formula	system	method	remark	result
interstitial-type O defect near the boundary of non-crystalline HfO2 on non-crystalline Al2O3	in amorphous HfO2, 1.8 Å away from interface 1, relaxed coordination 2 × Al + 1 × O in charge state +2 and 4 × Al in charge state -2	HSE	one site in one model; a metastable level; the glass itself may hold the carrier; the defect moves or rebonds away from this site; its depth differs with its charge; this method missed its lab check	(+2/+1) charge transition level above the VBM of amorphous HfO2 0.87 eV; (+2/+1) charge transition level below the CBM of amorphous HfO2 4.68 eV; (+2/+1) charge transition level above the VBM of amorphous Al2O3 1.02 eV; (+2/+1) charge transition level below the CBM of amorphous Al2O3 4.42 eV; (+1/0) charge transition level above the VBM of amorphous HfO2 0.54 eV; (+1/0) charge transition level below the CBM of amorphous HfO2 5.02 eV
V_O–H complex near the a-HfO2/a-SiO2 interface	at a depth of 1.5 Å in amorphous SiO2 from interface 1	r²SCAN	one site in one model; a metastable level in HSE06; the defect moves or rebonds away from this site; includes a wider rearrangement of the stack; the same calculation in HSE06 missed its lab check	(0/-1) charge transition level above the VBM of amorphous HfO2 2.64 eV